First-principles data

At the PBEsol on HSE06 geometries level, a vacancy on the O sublattice complexed with a vacancy on the O sublattice in monoclinic ZrO<sub>2</sub> [P2<sub>1</sub>/c, no. 14] (charge +1, spin 1/2, on the O site with 4 Zr at a mean 2.21 Å and the O site with 3 Zr at a mean 2.09 Å, about C1 symmetry, nucleus: Zr with 6 O at 2.03 to 2.26 Å, with the most spin) (remark: hardly checked against measurements for such a metal; much of the isotropic part may be the PAW potential's error; the isotropic part is numerically unsure by about 3 MHz; the orbital term is left out, and may be large; the isotropic part lacks core polarization) shows an isotropic hyperfine parameter a for zirconium-91 of -69.5 MHz.